Computed values

The neutral V$_{\mathrm{O}}$ defect in SrLa$_{3}$Al$_{2}$Ir$_{2}$O$_{12}$ (R$\bar{3}$) (oxygen-rich environment) was studied in r²SCAN, where its formation energy equals 3.9 eV.

The neutral V$_{\mathrm{Sr}}$ defect in Sr$_{23}$SiO$_{24}$ (Pm) (strontium-rich environment) was studied in r²SCAN, where its formation energy equals -0.2 eV.

A neutral Te vacancy in Sr2MgGeTe (P63/mmc) (Te-rich) was studied in r2SCAN+rVV10, where its formation energy equals 4.4 eV.

The neutral V$_{\mathrm{Sb}}$ defect in BiSbSe$_{3}$ (R3m) (antimony-rich environment) was studied in r2SCAN+rVV10, where its formation energy equals 1.4 eV.

Within r²SCAN, the neutral Vac$_{\mathrm{O}}$ defect in TlSr$_{2}$InV$_{2}$O$_{10}$ (P$\bar{1}$) (oxygen-rich environment) is found to have a formation energy of 1.7 eV.

The neutral V$_{\mathrm{N}}$ defect in Hf$_{11}$Nb$_{5}$N$_{16}$ (I4mm) (nitrogen-rich environment) was studied in PBEsol, where its formation energy equals 1.2 eV.

Within r²SCAN, a neutral Mn vacancy in MnNi2Al3 (P-3m1) (Mn-rich) is found to have a formation energy of 0.2 eV.

Within r²SCAN, the neutral V$_{\mathrm{N}}$ defect in Li$_{13}$W$_{15}$N$_{28}$ (P$\bar{3}$) (nitrogen-rich environment) is found to have a formation energy of 0.8 eV.

The neutral V$_{\mathrm{O}}$ defect in NiSc$_{3}$O$_{6}$ (P$\bar{1}$) (oxygen-rich environment) was studied in r²SCAN, where its formation energy equals 2.6 eV.

Within r²SCAN, the neutral V$_{\mathrm{In}}$ defect in Zr$_{5}$Pt$_{2}$In$_{4}$ (Pbam) (indium-rich environment) is found to have a formation energy of 2.0 eV.

Within r2SCAN+rVV10, a neutral Te vacancy in Ba9Sb2Te6 (P-31m) (Te-rich) is found to have a formation energy of 4.2 eV.

The neutral V$_{\mathrm{Cu}}$ defect in CuNiMn$_{2}$S$_{4}$ (I$\bar{4}$2m) (copper-rich environment) was studied in r²SCAN, where its formation energy equals 1.2 eV.

Within r²SCAN, the neutral V$_{\mathrm{Cu}}$ defect in CuAlGeSiP$_{4}$ (I$\bar{4}$) (copper-rich environment) is found to have a formation energy of 1.6 eV.

The neutral V$_{\mathrm{Ti}}$ defect in Ti$_{2}$CoPd$_{5}$ (Pmmm) (titanium-rich environment) was studied in r²SCAN, where its formation energy equals 2.3 eV.

Within r²SCAN, the neutral V$_{\mathrm{O}}$ defect in CuAl$_{3}$O$_{6}$ (R3) (oxygen-rich environment) is found to have a formation energy of 2.0 eV.

Within r²SCAN, the neutral V$_{\mathrm{S}}$ defect in Cu$_{6}$GeMoS$_{8}$ (F$\bar{4}$3m) (sulfur-rich environment) is found to have a formation energy of 2.2 eV.

A neutral Se vacancy in Y4AlSe2 (Cmcm) (Se-rich) was studied in r2SCAN+rVV10, where its formation energy equals 4.7 eV.

The neutral V$_{\mathrm{Cu}}$ defect in RhCu$_{7}$Al$_{6}$ (R$\bar{3}$m) (copper-rich environment) was studied in r²SCAN, where its formation energy equals 0.2 eV.

Within r²SCAN, the neutral V$_{\mathrm{O}}$ defect in BiCu$_{3}$Al$_{4}$O$_{12}$ (Im$\bar{3}$) (oxygen-rich environment) is found to have a formation energy of 2.6 eV.

Within r²SCAN, the neutral V$_{\mathrm{Al}}$ defect in Ta$_{3}$Al$_{2}$C (P4$_{1}$32) (aluminum-rich environment) is found to have a formation energy of 2.5 eV.

Within r²SCAN, the neutral V$_{\mathrm{Fe}}$ defect in Ti$_{2}$FeCo$_{3}$Ga$_{2}$ (Pn$\bar{3}$m) (iron-rich environment) is found to have a formation energy of 0.7 eV.

The neutral V$_{\mathrm{Ag}}$ defect in AgScTe$_{2}$ (P3m1) (silver-rich environment) was studied in r2SCAN+rVV10, where its formation energy equals -0.2 eV.

The neutral V$_{\mathrm{Mg}}$ defect in Mg$_{2}$Ni$_{3}$Pt (P6$_{3}$/mmc) (magnesium-rich environment) was studied in r²SCAN, where its formation energy equals 2.4 eV.

The neutral V$_{\mathrm{O}}$ defect in Pr$_{2}$PdSnO$_{7}$ (Imma) (oxygen-rich environment) was studied in PBEsol, where its formation energy equals 2.3 eV.

A neutral Co vacancy in CoNiSi (Pnma) (Co-rich) was studied in r²SCAN, where its formation energy equals 0.8 eV.

Within r2SCAN+rVV10, the neutral V$_{\mathrm{Te}}$ defect in Ba$_{4}$Sb$_{2}$Te (I$\bar{4}$2d) (tellurium-rich environment) is found to have a formation energy of 4.7 eV.

A neutral O vacancy in Li3VO4 (P-43m) (O-rich) was studied in r2SCAN+rVV10, where its formation energy equals 5.8 eV.

Within r²SCAN, the neutral V$_{\mathrm{Sr}}$ defect in SrO$_{3}$ (Aea2) (strontium-rich environment) is found to have a formation energy of 7.9 eV.

Within r²SCAN, a neutral O vacancy in Y8AlSi2O16(AsO4) (P1) (O-rich) is found to have a formation energy of 2.6 eV.

Within r²SCAN, the neutral V$_{\mathrm{O}}$ defect in delafossite silver aluminium oxide (R$\bar{3}$m) (oxygen-rich environment) is found to have a formation energy of 5.0 eV.

The neutral V$_{\mathrm{Sm}}$ defect in Sm$_{3}$IrIn$_{5}$ (P$\bar{6}$2m) (samarium-rich environment) was studied in r²SCAN, where its formation energy equals 3.7 eV.

The neutral V$_{\mathrm{Cd}}$ defect in K$_{2}$Cd$_{3}$Te$_{4}$ (P$\bar{3}$m1) (cadmium-rich environment) was studied in r2SCAN+rVV10, where its formation energy equals 2.1 eV.